Relaxed structures from a DFT study of these cases:
- an O vacancy with added N near the interface of amorphous HfO2 on monolayer WS2
- an O vacancy near the interface of amorphous HfO2 on monolayer WS2

They can include metastable forms and reference structures, such as a clean host or a free molecule. Learned potentials proposed many of the starting structures, and made any amorphous part.

A periodic cell (H8Hf46NO95S32W16, charge +2, net moment 1 μB), relaxed in HSE06+D3(BJ):
198
Lattice="12.6808 0 0 0 10.9819 0 0 0 19.6542" pbc="T T T"
S 4.81 1.349 1.634
S 7.965 1.33 1.575
S 11.191 1.321 1.601
S 0.096 4.07 1.602
S 6.37 4.083 1.608
S 9.581 4.062 1.565
S 1.669 6.824 1.62
S 7.958 6.823 1.575
S 11.176 6.816 1.558
S 0.095 9.597 1.602
S 3.248 9.571 1.625
S 6.385 9.576 1.617
S 9.586 9.576 1.583
S 1.662 1.339 1.704
S 3.231 4.082 1.67
S 4.796 6.841 1.66
W 9.565 0.424 3.117
W 7.985 3.167 3.117
W 11.167 3.168 3.135
W 0.065 5.905 3.143
W 9.565 5.909 3.097
W 7.987 8.649 3.131
W 11.182 8.646 3.113
W 0.049 0.407 3.208
W 3.275 0.394 3.205
W 6.405 0.422 3.164
W 1.638 3.195 3.223
W 4.824 3.166 3.2
W 3.234 5.919 3.206
W 6.404 5.913 3.164
W 1.658 8.656 3.166
W 4.822 8.66 3.193
S 11.129 6.812 4.642
S 9.589 9.551 4.64
S 4.851 1.333 4.747
S 11.106 1.346 4.681
S 7.998 1.352 4.679
S 0.023 4.102 4.717
S 6.439 4.083 4.71
S 9.568 4.092 4.664
S 1.624 6.831 4.726
S 4.841 6.828 4.741
S 8.01 6.825 4.683
S 0.059 9.532 4.704
S 3.233 9.544 4.745
S 6.433 9.57 4.72
S 1.727 1.321 4.759
S 3.251 4.1 4.77
N 1.795 1.373 6.317
H 8.93 10.039 6.719
H 11.085 7.466 7.02
H 8.851 3.447 7.155
O 11.674 10.676 7.219
O 11.775 2.605 7.317
H 6.213 5.479 7.431
O 11.967 7.559 7.387
O 8.94 10.749 7.364
Hf 10.485 1.194 7.54
O 6.648 6.341 7.535
O 1.352 4.833 7.578
O 3.415 6.662 7.621
O 5.246 3.992 7.78
O 4.145 9.897 7.843
O 8.756 2.844 7.906
O 1.742 9.867 7.946
O 5.052 1.172 8.192
Hf 3.457 4.753 8.169
Hf 2.951 0.654 8.273
O 2.781 2.777 8.382
Hf 0.708 2.99 8.351
O 10.958 5.001 8.444
Hf 12.496 9.366 8.384
O 7.401 8.988 8.545
Hf 12.662 5.943 8.59
Hf 3.081 8.311 8.589
Hf 6.476 2.667 8.652
Hf 5.852 10.291 8.804
O 1.113 7.637 9.059
O 0.907 1.211 9.23
O 7.36 0.723 9.251
Hf 7.061 7.042 9.279
O 10.319 0.722 9.44
O 10.57 8.84 9.431
Hf 8.963 10.04 9.437
O 8.985 6.432 9.469
O 5.103 8.03 9.522
O 7.355 4.437 9.592
Hf 9.483 4.415 9.668
O 0.6 4.225 9.948
O 3.565 5.231 10.152
O 3.022 0.221 10.251
O 0.264 9.809 10.332
O 5.814 2.574 10.517
O 12.134 6.544 10.523
O 11.041 3.197 10.586
O 2.885 8.275 10.7
O 5.635 10.585 10.735
O 8.333 8.535 10.887
O 8.453 2.684 11.003
Hf 10.096 7.352 10.976
Hf 1.027 0.572 11.141
O 6.29 6.213 11.087
Hf 4.418 6.963 11.23
Hf 0.718 8.06 11.197
Hf 10.187 1.584 11.328
O 8.746 10.944 11.321
Hf 6.97 1.078 11.41
O 10.162 5.341 11.41
Hf 6.715 4.17 11.592
Hf 2.842 4.018 11.72
Hf 12.101 4.669 11.675
Hf 3.904 10.22 11.826
O 1.759 2.33 12.078
O 1.408 5.381 12.058
O 11.511 8.309 12.141
O 11.947 0.822 12.204
O 4.796 4.182 12.409
O 5.013 8.567 12.428
O 1.917 10.255 12.424
Hf 8.158 9.315 12.786
O 4.416 0.645 13.02
O 6.779 2.425 13.031
O 9.183 7.414 13.02
O 1.419 7.896 13.024
O 8.068 4.703 13.055
O 3.636 6.485 13.092
O 6.97 10.86 13.141
O 9.697 1.723 13.299
O 12.22 3.584 13.389
O 9.838 9.861 13.556
O 12.082 6.171 13.681
O 2.691 4.029 13.771
Hf 1.665 6.111 14.041
Hf 10.95 7.976 14.092
Hf 11.062 0.396 14.159
Hf 1.213 2.589 14.2
O 5.92 5.976 14.225
Hf 8.437 3.044 14.305
Hf 4.89 7.738 14.304
Hf 5.787 0.918 14.433
Hf 7.955 6.316 14.427
O 7.05 8.332 14.373
Hf 1.5 9.481 14.374
Hf 4.572 4.497 14.539
O 12.153 9.631 14.529
O 1.617 0.562 14.669
O 3.451 9.114 14.816
O 4.691 2.51 15.178
Hf 11.461 4.809 15.215
O 9.899 6.207 15.169
O 12.346 1.773 15.379
O 0.838 4.576 15.356
O 1.217 7.58 15.378
O 7.416 1.803 15.532
O 10.089 3.295 15.469
O 7.707 4.562 15.534
O 3.349 5.902 15.48
O 5.594 10.349 15.674
O 10.088 0.57 15.838
O 9.888 8.729 15.903
O 2.15 2.602 16.134
O 5.122 7.844 16.339
O 11.891 6.537 16.474
O 7.747 6.985 16.501
O 5.184 4.542 16.625
Hf 6.932 8.933 16.581
O 1.555 9.69 16.637
Hf 1.181 0.733 16.744
Hf 3.783 9.52 16.842
Hf 11.122 2.099 17.073
Hf 4.134 2.448 17.139
O 11.727 4.085 17.19
Hf 10.089 7.143 17.151
O 7.979 10.524 17.167
O 3.237 0.547 17.329
Hf 1.122 3.995 17.331
Hf 0.731 7.746 17.271
O 11.974 0.144 17.434
Hf 7.117 5.101 17.359
Hf 10.166 10.201 17.386
Hf 7.652 1.564 17.505
Hf 3.697 6.006 17.471
O 2.96 7.931 17.815
O 1.54 5.938 17.872
O 5.716 1.594 17.954
O 0.457 2.219 18.047
O 11.548 8.477 17.967
O 7.742 3.45 18.132
O 3.149 4.008 18.064
O 9.644 1.276 18.222
O 5.531 9.458 18.153
O 9.069 5.686 18.258
O 8.933 8.552 18.322
O 5.566 6.115 18.532
H 5.717 10.325 18.533
H 9.446 4.895 18.65
H 5.721 6.9 19.063
H 8.863 8.396 19.264

A periodic cell (H8Hf46NO95S32W16, charge +2, net moment 1 μB), relaxed in HSE06+D3(BJ):
198
Lattice="12.6808 0 0 0 10.9819 0 0 0 19.6542" pbc="T T T"
S 1.335 1.429 1.547
S 4.482 1.434 1.543
S 7.646 1.427 1.508
S 10.854 1.432 1.534
S 6.063 4.163 1.528
S 9.258 4.152 1.517
S 12.438 4.155 1.526
S 1.338 6.913 1.515
S 4.476 6.929 1.549
S 7.65 6.911 1.5
S 10.844 6.897 1.485
S 2.925 9.679 1.525
S 6.067 9.675 1.535
S 9.253 9.678 1.506
S 12.448 9.681 1.489
S 2.906 4.165 1.563
W 9.239 0.516 3.048
W 9.242 5.999 3.04
W 7.659 8.741 3.049
W 10.859 8.741 3.018
W 2.909 0.512 3.098
W 6.076 0.514 3.084
W 12.432 0.501 3.082
W 1.325 3.253 3.109
W 4.496 3.257 3.101
W 7.662 3.256 3.061
W 10.842 3.264 3.081
W 2.909 6.005 3.092
W 6.079 6.002 3.071
W 12.429 5.997 3.055
W 1.334 8.746 3.055
W 4.496 8.755 3.088
S 4.497 1.424 4.648
S 7.667 1.431 4.617
S 10.808 1.414 4.604
S 6.095 4.178 4.627
S 9.243 4.184 4.613
S 12.416 4.191 4.634
S 1.318 6.922 4.619
S 4.506 6.919 4.633
S 7.673 6.921 4.602
S 10.822 6.916 4.569
S 9.267 9.635 4.552
S 12.43 9.636 4.583
S 2.903 9.651 4.633
S 6.096 9.658 4.632
S 1.319 1.415 4.655
S 2.914 4.185 4.657
H 11.377 7.85 6.603
H 8.872 9.935 6.707
H 8.841 3.462 7.136
O 12.106 7.795 7.228
O 11.722 10.669 7.174
O 11.779 2.512 7.328
Hf 10.466 1.116 7.433
H 6.238 5.469 7.417
O 8.944 10.629 7.368
O 6.756 6.282 7.533
O 3.323 6.612 7.611
N 2.793 2.676 7.709
O 8.759 2.867 7.895
O 5.267 4.026 7.883
O 4.248 9.859 7.948
O 1.851 9.953 7.955
O 1.217 4.758 8.142
O 5.159 1.171 8.178
Hf 3.432 4.734 8.223
Hf 3.052 0.617 8.388
Hf 12.591 6.199 8.439
Hf 12.625 9.523 8.458
O 11.203 4.818 8.556
Hf 3.18 8.261 8.634
O 7.468 8.911 8.618
Hf 6.535 2.696 8.658
Hf 6.005 10.324 8.771
Hf 0.14 3.096 8.875
O 1.151 7.742 9.043
O 3.057 2.73 9.055
O 7.471 0.733 9.263
O 0.898 1.252 9.288
Hf 7.128 6.936 9.302
O 10.393 0.655 9.37
Hf 9.08 9.954 9.442
O 9.129 6.36 9.452
O 5.135 7.795 9.514
O 10.703 8.78 9.455
O 7.421 4.469 9.641
Hf 9.538 4.345 9.724
O 3.582 5.263 10.208
O 3.102 0.192 10.317
O 11.258 3.076 10.382
O 12.251 6.474 10.436
O 0.401 9.803 10.436
O 5.942 2.553 10.541
O 0.957 3.772 10.66
O 2.977 8.227 10.739
O 5.741 10.536 10.699
O 8.473 8.481 10.912
O 8.654 2.703 10.955
Hf 10.192 7.281 10.998
Hf 1.165 0.596 11.227
O 6.407 6.208 11.17
Hf 0.835 7.999 11.232
Hf 10.301 1.515 11.281
Hf 4.499 6.864 11.295
O 8.866 10.916 11.299
Hf 7.061 1.037 11.404
O 10.296 5.236 11.425
Hf 6.758 4.163 11.646
Hf 2.763 3.999 11.702
Hf 12.264 4.722 11.859
Hf 4.015 10.178 11.859
O 1.512 5.591 12.106
O 11.623 8.207 12.137
O 12.043 0.818 12.202
O 2.028 2.143 12.333
O 4.851 4.248 12.398
O 5.138 8.55 12.431
O 2.067 10.261 12.504
Hf 8.281 9.285 12.802
O 4.62 0.623 12.977
O 6.91 2.414 13.008
O 9.309 7.374 13.036
O 8.164 4.692 13.061
O 1.483 7.927 13.091
O 7.124 10.852 13.147
O 3.752 6.538 13.237
O 9.809 1.717 13.254
O 12.375 3.532 13.437
O 9.973 9.835 13.537
O 12.17 6.113 13.698
O 2.728 4.097 13.766
Hf 1.787 6.14 14.121
Hf 11.062 7.973 14.113
Hf 11.171 0.408 14.164
Hf 1.38 2.546 14.283
Hf 8.559 3.033 14.297
O 6.024 5.981 14.282
Hf 5.051 7.792 14.336
Hf 5.913 0.909 14.447
Hf 8.069 6.292 14.446
O 7.2 8.321 14.386
Hf 1.608 9.483 14.437
Hf 4.631 4.528 14.536
O 12.256 9.645 14.522
O 1.779 0.532 14.778
O 3.55 9.081 14.873
O 4.778 2.509 15.148
O 10.021 6.198 15.195
Hf 11.571 4.79 15.29
O 12.47 1.724 15.405
O 0.937 4.577 15.427
O 1.265 7.585 15.445
O 7.533 1.801 15.522
O 10.217 3.262 15.464
O 7.844 4.54 15.542
O 3.401 5.837 15.58
O 5.718 10.305 15.638
O 10.196 0.551 15.838
O 10.012 8.712 15.9
O 2.276 2.598 16.196
O 5.248 7.836 16.379
O 7.861 6.96 16.504
O 5.293 4.507 16.639
O 11.989 6.494 16.56
Hf 7.058 8.916 16.622
O 1.652 9.664 16.722
Hf 1.305 0.705 16.82
Hf 3.893 9.494 16.889
Hf 11.241 2.067 17.096
Hf 4.256 2.454 17.139
O 8.092 10.533 17.139
O 11.823 4.047 17.24
Hf 10.177 7.126 17.173
Hf 0.823 7.726 17.349
O 3.362 0.53 17.359
Hf 1.23 3.988 17.388
Hf 7.219 5.08 17.362
Hf 10.263 10.188 17.388
O 12.071 0.123 17.471
Hf 7.766 1.562 17.503
Hf 3.803 5.977 17.539
O 5.83 1.558 17.929
O 3.072 7.905 17.856
O 1.64 5.92 17.953
O 11.615 8.467 17.998
O 0.561 2.201 18.082
O 7.841 3.437 18.146
O 3.267 3.987 18.108
O 9.743 1.259 18.22
O 5.653 9.504 18.152
O 9.159 5.671 18.271
O 8.966 8.542 18.279
H 5.817 10.396 18.487
O 5.692 6.083 18.551
H 9.531 4.894 18.695
H 5.865 6.81 19.154
H 8.852 8.436 19.225

A periodic cell (H8Hf46NO95S32W16, charge +1), relaxed in HSE06+D3(BJ):
198
Lattice="12.6808 0 0 0 10.9819 0 0 0 19.6542" pbc="T T T"
S 7.962 1.439 1.619
S 9.588 4.163 1.611
S 7.96 6.931 1.607
S 11.183 6.92 1.598
S 9.59 9.686 1.612
S 11.206 1.431 1.667
S 4.792 1.455 1.698
S 0.098 4.166 1.666
S 3.234 4.187 1.72
S 6.372 4.187 1.651
S 1.672 6.931 1.667
S 4.794 6.956 1.698
S 0.109 9.712 1.657
S 3.241 9.704 1.693
S 6.375 9.695 1.656
S 1.665 1.45 1.779
W 9.565 6.016 3.133
W 11.186 8.755 3.149
W 6.401 0.536 3.212
W 9.565 0.529 3.155
W 7.988 3.276 3.162
W 11.163 3.275 3.195
W 0.067 6.011 3.188
W 6.407 6.024 3.2
W 1.658 8.76 3.219
W 4.82 8.775 3.237
W 7.986 8.759 3.159
W 0.07 0.513 3.285
W 3.257 0.528 3.294
W 1.659 3.296 3.292
W 4.827 3.28 3.25
W 3.239 6.025 3.252
S 11.098 1.441 4.733
S 8.001 1.459 4.721
S 9.563 4.207 4.712
S 8.011 6.939 4.715
S 11.125 6.922 4.674
S 9.589 9.652 4.666
S 4.857 1.452 4.806
S 0.024 4.212 4.769
S 3.262 4.21 4.826
S 6.446 4.2 4.751
S 1.628 6.932 4.773
S 4.847 6.939 4.78
S 0.063 9.627 4.758
S 3.232 9.652 4.798
S 6.436 9.679 4.758
S 1.703 1.472 4.896
N 1.868 1.583 6.437
H 8.923 10.059 6.711
H 11.089 7.412 7.04
H 8.851 3.42 7.14
O 11.653 10.655 7.229
O 11.746 2.628 7.327
H 6.216 5.452 7.421
O 11.978 7.516 7.388
O 8.921 10.759 7.368
Hf 10.488 1.186 7.545
O 1.415 4.787 7.533
O 6.639 6.32 7.532
O 3.443 6.641 7.629
O 5.265 3.961 7.744
O 4.144 9.876 7.827
O 8.757 2.832 7.902
O 1.742 9.819 7.915
O 5.063 1.147 8.149
Hf 2.955 0.647 8.208
Hf 0.801 2.898 8.183
Hf 3.482 4.718 8.172
Hf 12.508 9.325 8.347
O 10.915 5.033 8.4
O 7.398 8.971 8.524
Hf 6.475 2.639 8.636
Hf 0.001 5.862 8.572
Hf 3.081 8.285 8.578
O 2.86 2.787 8.668
Hf 5.849 10.274 8.781
O 1.125 7.575 9.044
O 7.353 0.705 9.246
O 0.879 1.168 9.181
Hf 7.049 7.036 9.269
O 10.305 0.695 9.441
O 10.557 8.807 9.412
Hf 8.963 10.017 9.424
O 8.961 6.413 9.461
O 5.105 8.017 9.522
O 7.35 4.404 9.578
Hf 9.481 4.402 9.622
O 0.547 4.173 9.839
O 3.579 5.244 10.148
O 2.995 0.175 10.215
O 0.254 9.761 10.298
O 5.8 2.549 10.5
O 12.136 6.502 10.496
O 11.002 3.168 10.557
O 2.885 8.25 10.691
O 5.619 10.568 10.711
Hf 10.094 7.321 10.948
O 8.324 8.507 10.871
O 8.425 2.647 11.009
Hf 1.014 0.539 11.082
O 6.292 6.19 11.078
Hf 4.416 6.933 11.22
Hf 0.718 8.019 11.161
Hf 10.168 1.559 11.316
O 8.732 10.913 11.311
Hf 6.954 1.05 11.396
O 10.165 5.312 11.378
Hf 2.855 3.946 11.642
Hf 6.717 4.141 11.569
Hf 12.106 4.615 11.601
Hf 3.88 10.191 11.787
O 1.737 2.282 12.04
O 1.421 5.313 12
O 11.51 8.269 12.118
O 11.931 0.786 12.175
O 4.791 4.162 12.374
O 5.014 8.554 12.409
O 1.896 10.218 12.393
Hf 8.154 9.285 12.766
O 4.404 0.612 12.995
O 6.758 2.394 13.025
O 8.064 4.671 13.043
O 9.176 7.379 13
O 1.418 7.848 12.989
O 3.643 6.469 13.097
O 6.962 10.827 13.125
O 9.687 1.685 13.292
O 12.213 3.553 13.342
O 9.836 9.822 13.535
O 2.691 3.978 13.71
O 12.091 6.143 13.665
Hf 1.661 6.06 13.996
Hf 11.062 0.357 14.13
Hf 10.948 7.934 14.066
Hf 1.206 2.553 14.151
O 5.915 5.948 14.214
Hf 8.426 3.008 14.289
Hf 4.9 7.726 14.276
Hf 1.496 9.437 14.336
Hf 5.772 0.884 14.407
Hf 7.952 6.282 14.413
O 7.052 8.3 14.359
Hf 4.558 4.467 14.506
O 12.151 9.588 14.505
O 1.608 0.521 14.635
O 3.445 9.081 14.793
O 9.897 6.172 15.148
O 4.688 2.481 15.153
Hf 11.459 4.771 15.178
O 12.34 1.739 15.341
O 0.833 4.526 15.312
O 1.228 7.533 15.344
O 10.083 3.26 15.444
O 7.41 1.762 15.517
O 7.707 4.531 15.523
O 3.315 5.817 15.471
O 5.588 10.304 15.645
O 10.086 0.528 15.812
O 9.892 8.69 15.887
O 2.151 2.563 16.094
O 5.108 7.8 16.318
O 11.894 6.494 16.446
O 7.743 6.958 16.494
O 5.184 4.51 16.602
Hf 6.914 8.899 16.567
O 1.553 9.651 16.605
Hf 1.18 0.696 16.704
Hf 3.77 9.477 16.819
Hf 11.121 2.061 17.041
Hf 4.13 2.41 17.113
Hf 10.098 7.108 17.135
O 11.728 4.046 17.154
Hf 0.739 7.702 17.238
O 7.975 10.475 17.159
O 3.232 0.509 17.296
Hf 1.122 3.953 17.292
Hf 7.111 5.066 17.349
O 11.976 0.108 17.402
Hf 10.172 10.163 17.366
Hf 7.649 1.523 17.487
Hf 3.691 5.957 17.453
O 1.538 5.89 17.848
O 2.949 7.888 17.789
O 5.711 1.55 17.927
O 11.57 8.439 17.935
O 0.457 2.181 18.008
O 3.143 3.958 18.043
O 7.733 3.411 18.112
O 5.514 9.428 18.131
O 9.644 1.241 18.192
O 9.068 5.652 18.24
O 8.982 8.522 18.335
O 5.548 6.052 18.532
H 5.696 10.293 18.517
H 9.443 4.871 18.654
H 5.683 6.77 19.157
H 8.938 8.365 19.279

A periodic cell (H8Hf46NO95S32W16, charge +1), relaxed in HSE06+D3(BJ):
198
Lattice="12.6808 0 0 0 10.9819 0 0 0 19.6542" pbc="T T T"
S 8.084 1.538 1.645
S 9.711 4.256 1.635
S 8.077 7.027 1.627
S 11.307 7.017 1.614
S 9.71 9.786 1.621
S 11.339 1.527 1.705
S 4.906 1.557 1.738
S 0.226 4.256 1.708
S 6.488 4.283 1.681
S 1.794 7.033 1.696
S 4.913 7.056 1.723
S 0.236 9.827 1.693
S 3.359 9.817 1.732
S 6.491 9.798 1.676
S 1.788 1.556 1.838
S 3.346 4.282 1.764
W 9.685 6.113 3.15
W 6.523 0.636 3.239
W 9.687 0.624 3.178
W 8.109 3.376 3.189
W 11.28 3.373 3.229
W 0.186 6.11 3.214
W 6.525 6.124 3.224
W 8.107 8.86 3.174
W 11.305 8.855 3.164
W 0.196 0.616 3.341
W 3.38 0.634 3.347
W 4.949 3.381 3.289
W 3.359 6.128 3.284
W 1.777 8.861 3.251
W 4.942 8.875 3.263
W 1.779 3.397 3.352
S 8.125 1.556 4.745
S 9.679 4.311 4.739
S 8.133 7.04 4.734
S 11.24 7.025 4.686
S 9.711 9.745 4.681
S 11.209 1.54 4.771
S 4.994 1.555 4.847
S 0.128 4.32 4.807
S 6.57 4.304 4.781
S 1.743 7.031 4.803
S 4.97 7.043 4.807
S 0.175 9.714 4.79
S 3.354 9.745 4.83
S 6.561 9.775 4.78
S 3.389 4.322 4.866
S 1.837 1.581 4.977
N 2.005 1.666 6.546
H 8.915 10.074 6.704
H 8.858 3.386 7.138
H 10.985 7.362 7.146
O 11.68 10.653 7.257
O 11.804 2.624 7.449
H 6.196 5.396 7.419
O 11.904 7.471 7.403
O 8.94 10.768 7.365
O 1.445 4.722 7.544
O 6.575 6.28 7.54
Hf 10.509 1.19 7.57
O 3.47 6.632 7.551
O 5.187 3.861 7.718
O 4.121 9.762 7.813
O 8.781 2.795 7.9
O 1.73 9.706 7.887
Hf 2.91 0.438 8.198
O 4.952 1.072 8.188
Hf 3.469 4.747 8.165
Hf 0.857 2.863 8.28
O 10.832 5.021 8.34
Hf 12.462 9.26 8.351
Hf 12.622 5.795 8.55
O 7.368 8.966 8.484
Hf 6.409 2.573 8.64
Hf 3.075 8.183 8.618
Hf 5.796 10.214 8.819
O 1.121 7.479 9.024
O 7.298 0.67 9.222
O 0.98 1.08 9.152
O 2.811 3.085 9.307
Hf 7.016 7.045 9.252
O 10.289 0.676 9.446
O 8.909 6.39 9.433
O 10.515 8.801 9.38
Hf 8.923 10.017 9.407
O 7.307 4.326 9.541
Hf 9.437 4.379 9.591
O 5.093 8.024 9.552
O 0.411 4.166 9.827
O 3.523 5.451 10.073
O 2.999 0.043 10.2
O 0.252 9.681 10.281
O 12.05 6.487 10.432
O 5.753 2.506 10.497
O 10.928 3.159 10.563
O 2.872 8.191 10.741
O 5.62 10.527 10.748
O 8.28 8.499 10.842
Hf 10.043 7.306 10.924
O 8.369 2.604 11.026
O 6.315 6.175 11.049
Hf 1.007 0.466 11.095
Hf 0.699 7.921 11.141
Hf 10.131 1.536 11.322
Hf 4.423 6.866 11.281
O 8.692 10.894 11.296
Hf 6.919 1.037 11.415
Hf 2.778 3.891 11.351
O 10.098 5.303 11.357
Hf 6.674 4.122 11.534
Hf 12.033 4.62 11.616
Hf 3.871 10.111 11.797
O 1.382 5.312 11.9
O 1.658 2.231 11.983
O 11.895 0.722 12.144
O 11.476 8.222 12.093
O 4.693 4.259 12.197
O 5.051 8.525 12.425
O 1.886 10.183 12.4
Hf 8.113 9.261 12.754
O 4.382 0.549 12.997
O 6.664 2.405 13.023
O 8.023 4.64 13.019
O 9.126 7.355 12.971
O 1.354 7.811 12.98
O 3.605 6.497 13.149
O 6.971 10.835 13.156
O 9.655 1.647 13.292
O 12.165 3.503 13.308
O 9.809 9.781 13.505
O 2.646 3.938 13.587
O 12.035 6.075 13.586
Hf 1.639 5.999 13.94
Hf 10.907 7.893 14.036
Hf 11.044 0.315 14.114
Hf 1.188 2.531 14.085
O 5.869 5.912 14.168
Hf 8.378 2.98 14.266
Hf 4.897 7.721 14.295
Hf 1.464 9.387 14.328
Hf 5.727 0.844 14.416
Hf 4.481 4.43 14.409
Hf 7.909 6.244 14.387
O 7.036 8.271 14.367
O 12.114 9.535 14.5
O 1.562 0.483 14.605
O 3.418 9.056 14.784
O 4.641 2.463 15.101
Hf 11.418 4.729 15.137
O 9.854 6.135 15.108
O 12.306 1.711 15.307
O 0.793 4.485 15.256
O 1.228 7.47 15.318
O 10.039 3.229 15.422
O 7.372 1.734 15.5
O 7.674 4.499 15.502
O 3.245 5.698 15.458
O 5.559 10.242 15.639
O 10.055 0.486 15.789
O 9.829 8.659 15.867
O 2.128 2.537 16.049
O 5.076 7.746 16.33
O 11.85 6.485 16.366
O 7.704 6.911 16.48
O 5.146 4.466 16.57
Hf 6.899 8.859 16.581
O 1.515 9.614 16.58
Hf 1.151 0.669 16.664
Hf 3.737 9.446 16.812
Hf 11.092 2.031 17.008
Hf 4.096 2.406 17.069
O 11.697 4.026 17.114
Hf 10.053 7.071 17.099
Hf 1.091 3.923 17.24
Hf 0.703 7.663 17.197
O 7.941 10.453 17.151
O 3.202 0.48 17.256
Hf 7.06 5.027 17.325
Hf 10.141 10.131 17.345
O 11.946 0.074 17.375
Hf 3.652 5.913 17.421
Hf 7.617 1.501 17.465
O 1.487 5.856 17.818
O 2.909 7.849 17.767
O 5.672 1.525 17.882
O 11.521 8.393 17.906
O 0.424 2.157 17.965
O 3.099 3.925 18.027
O 7.696 3.383 18.104
O 5.484 9.395 18.133
O 9.618 1.216 18.167
O 9.028 5.625 18.226
O 8.923 8.488 18.309
O 5.495 5.99 18.531
H 5.665 10.265 18.507
H 9.404 4.841 18.631
H 5.621 6.708 19.157
H 8.851 8.283 19.242
